Calculations on α-krypton difluoride (under an applied pressure of 1.5 GPa) with HSE06+D3 yield a theoretical lowest direct band-gap energy E_dir of 5.455 eV.